First-principles data

Q: What does DFT (r2SCAN) give for orthorhombic intermetallic Th$_{2}$Hg$_{3}$Sn$_{3}$ (Pmmm)?
A: The electric field gradient (EFG) V$_{zz}$ at thorium nuclei is 2.03 ×10²¹ V/m², the η$_{Q}$(Th) is 0.03, the unsigned quadrupole coupling constant (QCC) of Th is 153 MHz and the highest-frequency Th NQR line is 45.8 MHz.

Task: estimate the DFT (r2SCAN) result for tetragonal intermetallic BaMg$_{2}$PtAl (P4/mmm).
Answer: electric field gradient (EFG) V$_{zz}$ at platinum nuclei -7.93 ×10²¹ V/m² and η$_{Q}$(Pt) 0.00

Task: estimate the DFT (r2SCAN) result for tetragonal intermetallic Zr$_{4}$IrAl (I422).
Answer: electric field gradient (EFG) V$_{zz}$ at iridium nuclei -9.73 ×10²¹ V/m² and η$_{Q}$(Ir) 0.00

Q: What does DFT (r2SCAN) give for tetragonal rubidium osmium hydride (Rb$_{3}$OsH$_{7}$) (P4$_{2}$/mnm)?
A: The electric field gradient (EFG) V$_{zz}$ at osmium nuclei is -13.8 ×10²¹ V/m², the η$_{Q}$(Os) is 0.48, the unsigned quadrupole coupling constant (QCC) of Os is 287 MHz and the highest-frequency Os NQR line is 149 MHz.

Task: estimate the DFT (r2SCAN) result for Y2NbIr3 (P63/mmc).
Answer: electric field gradient (EFG) V$_{zz}$ at iridium nuclei 17.1 ×10²¹ V/m², η$_{Q}$(Ir) 0.62, unsigned quadrupole coupling constant (QCC) of Ir 337 MHz and highest-frequency Ir NQR line 179 MHz

Task: estimate the DFT (r2SCAN) result for Rb2HgO2 (I4/mmm).
Answer: electric field gradient (EFG) V$_{zz}$ at mercury nuclei -80.7 ×10²¹ V/m² and η$_{Q}$(Hg) 0.00

Q: What does DFT (r2SCAN) give for AuCa6N3 (P2_1/m)?
A: The electric field gradient (EFG) V$_{zz}$ at gold nuclei is 11.7 ×10²¹ V/m², the η$_{Q}$(Au) is 0.49, the unsigned quadrupole coupling constant (QCC) of Au is 155 MHz and the highest-frequency Au NQR line is 80.7 MHz.

Task: estimate the DFT (r2SCAN) result for tetragonal intermetallic HfRhPtIn (I-4m2).
Answer: electric field gradient (EFG) V$_{zz}$ at platinum nuclei -7.15 ×10²¹ V/m² and η$_{Q}$(Pt) 0.00

Task: estimate the r2SCAN+rVV10 result for monoclinic potassium gold telluride (KAuTe$_{3}$) (C2/c).
Answer: electric field gradient (EFG) V$_{zz}$ at gold nuclei -43.5 ×10²¹ V/m² and η$_{Q}$(Au) 0.04

Q: What does r2SCAN+rVV10 give for monoclinic ordered Rb$_{3}$AuI$_{0.5}$Cl$_{1.5}$ (C2/m)?
A: The electric field gradient (EFG) V$_{zz}$ at gold nuclei is 2.83 ×10²¹ V/m², the η$_{Q}$(Au) is 0.25, the unsigned quadrupole coupling constant (QCC) of Au is 37.4 MHz and the highest-frequency Au NQR line is 18.9 MHz.

Q: What does r2SCAN+rVV10 give for hexagonal yttrium gold antimonide (Y$_{6}$AuSb$_{2}$) (P-62m)?
A: The electric field gradient (EFG) V$_{zz}$ at gold nuclei is 15.4 ×10²¹ V/m², the η$_{Q}$(Au) is 0.00, the unsigned quadrupole coupling constant (QCC) of Au is 203 MHz and the highest-frequency Au NQR line is 102 MHz.

Task: estimate the DFT (r2SCAN) result for orthorhombic intermetallic MgAg$_{14}$Au (Amm2).
Answer: electric field gradient (EFG) V$_{zz}$ at gold nuclei 7.35 ×10²¹ V/m², η$_{Q}$(Au) 0.05, unsigned quadrupole coupling constant (QCC) of Au 97.3 MHz and highest-frequency Au NQR line 48.7 MHz

Q: What does r2SCAN+rVV10 give for monoclinic indium bismuth selenide (In$_{3}$BiSe) (P2$_{1}$/m)?
A: The electric field gradient (EFG) V$_{zz}$ at bismuth nuclei is 25.5 ×10²¹ V/m², the η$_{Q}$(Bi) is 0.11, the unsigned quadrupole coupling constant (QCC) of Bi is 260 MHz, the highest-frequency Bi NQR line is 43.4 MHz, the electric field gradient (EFG) V$_{zz}$ at selenium nuclei is 12.9 ×10²¹ V/m² and the η$_{Q}$(Se) is 0.95.

Q: What does DFT (r2SCAN) give for La2PtAuGe4 (Amm2)?
A: The electric field gradient (EFG) V$_{zz}$ at platinum nuclei is -3.40 ×10²¹ V/m², the η$_{Q}$(Pt) is 0.01, the electric field gradient (EFG) V$_{zz}$ at gold nuclei is -6.98 ×10²¹ V/m², the η$_{Q}$(Au) is 0.38, the unsigned quadrupole coupling constant (QCC) of Au is 92.3 MHz and the highest-frequency Au NQR line is 47.2 MHz.

Q: What does DFT (r2SCAN) give for orthorhombic lanthanum platinum silver germanide (La$_{3}$Pt$_{2}$Ag$_{2}$Ge$_{4}$) (Immm)?
A: The electric field gradient (EFG) V$_{zz}$ at platinum nuclei is 32.7 ×10²¹ V/m² and the η$_{Q}$(Pt) is 0.14.

Task: estimate the DFT (r2SCAN) result for rhombohedral Hf$_{4}$AuC$_{2}$N (R-3m).
Answer: electric field gradient (EFG) V$_{zz}$ at gold nuclei -45.6 ×10²¹ V/m², η$_{Q}$(Au) 0.00, unsigned quadrupole coupling constant (QCC) of Au 603 MHz and highest-frequency Au NQR line 302 MHz

Task: estimate the DFT (r2SCAN) result for K2BaHgF6 (P21/c).
Answer: electric field gradient (EFG) V$_{zz}$ at mercury nuclei 6.83 ×10²¹ V/m², η$_{Q}$(Hg) 0.24, unsigned quadrupole coupling constant (QCC) of Hg 63.9 MHz and highest-frequency Hg NQR line 32.3 MHz

Task: estimate the DFT (r2SCAN) result for rhombohedral Ca$_{2}$AuO$_{2}$Cl (R-3m).
Answer: electric field gradient (EFG) V$_{zz}$ at gold nuclei -45.1 ×10²¹ V/m² and η$_{Q}$(Au) 0.00

Q: What does DFT (r2SCAN) give for pyrite-type osmium diselenide?
A: The electric field gradient (EFG) V$_{zz}$ at osmium nuclei is -9.88 ×10²¹ V/m², the η$_{Q}$(Os) is 0.00, the unsigned quadrupole coupling constant (QCC) of Os is 205 MHz and the highest-frequency Os NQR line is 103 MHz.

Task: estimate the DFT (r2SCAN) result for tetragonal intermetallic Pd$_{5}$Pt$_{4}$Au (P4/mmm).
Answer: electric field gradient (EFG) V$_{zz}$ at gold nuclei 1.78 ×10²¹ V/m², η$_{Q}$(Au) 0.00, unsigned quadrupole coupling constant (QCC) of Au 23.5 MHz and highest-frequency Au NQR line 11.8 MHz

Q: What does r2SCAN+rVV10 give for orthorhombic RbHgBrCl$_{2}$ (Cmcm)?
A: The electric field gradient (EFG) V$_{zz}$ at mercury nuclei is -38.8 ×10²¹ V/m² and the η$_{Q}$(Hg) is 0.01.

Q: What does DFT (r2SCAN) give for orthorhombic intermetallic Ru$_{2}$Ir (Pnma)?
A: The electric field gradient (EFG) V$_{zz}$ at iridium nuclei is -1.43 ×10²¹ V/m², the η$_{Q}$(Ir) is 0.20, the unsigned quadrupole coupling constant (QCC) of Ir is 28.2 MHz and the highest-frequency Ir NQR line is 14.2 MHz.

Q: What does DFT (r2SCAN) give for PdPt7Si2 (I4/mmm)?
A: The electric field gradient (EFG) V$_{zz}$ at silicon nuclei is 0.32 ×10²¹ V/m².

Task: estimate the DFT (r2SCAN) result for orthorhombic intermetallic Ca$_{2}$IrCu (Amm2).
Answer: electric field gradient (EFG) V$_{zz}$ at iridium nuclei 10.3 ×10²¹ V/m², η$_{Q}$(Ir) 0.55, unsigned quadrupole coupling constant (QCC) of Ir 203 MHz and highest-frequency Ir NQR line 106 MHz